a bilayer of α-In2Se3-type Ga2Te3 (fourfold side down) in AbBcA CbBaC stacking, sites lettered from the bottom, anions in capitals by LDA (remark: not checked against measurements; rough, as the gap is nearly or fully closed; a layer's own planes slip at some shifts, so it may keep its form only by symmetry) -> energy relative to AbBcA BaAcB stacking -8.53 meV per unit cell, interlayer spacing between the facing atomic planes 3.048 Å, electrostatic potential step (vacuum above minus below) -894.9 mV, interlayer shear mode of rigid layers 15.0 cm-1, interlayer breathing mode of rigid layers 22.2 cm-1